We ran r²SCAN on Mn4Fe3Al (Fmmm) and found that its maximum local magnetic moment is 3.49 μ_B, its magnetization is 0.53 T and its spin polarization ratio at the Fermi energy (absolute value) is 9 %.